formula	symmetry	case	theory	remark	ΔE_f [eV per atom]	lab value
GeBi3SbTe7	P3m1	-	DFT (LDA)	doubtful: it includes the strain energy of another functional's geometry	-0.13	-
MnC₂O₆	P2₁/c, no. 14	FM state	DFT (LDA)	doubtful: it includes the strain energy of another functional's geometry	-1.55	-
Ir3NiSi4	R3	-	revTPSS	doubtful: it includes the strain energy of another functional's geometry	-0.65	-
Ni₃Sb	R3̄m, no. 166	-	PET-OMat-S (machine-learned potential)	-	0.38	Ni3Sb (δ, Pmmn): formation enthalpy -75.3 kJ/mol